Calculated properties

crystal	case	method	remark	core-level Cl 2p3/2 binding-energy shift (relative to Cl bonded to Si in gaseous Si(nPr)Cl3, after adding the adsorbate-free surface's work function) [eV]
pristine Ru(0001)	Cl atom (in C3H7Cl2Si; bonded to Si, and to Ru of the surface; one of 2 alike) of reacted Si(nPr)Cl3 (split into C3H7Cl2Si (on Ru) and Cl (on Ru)), areal coverage of 0.99 per square nanometer	RPBE ΔSCF on r²SCAN+rVV10 geometries	not checked against measurements; other products may be lower	-2.04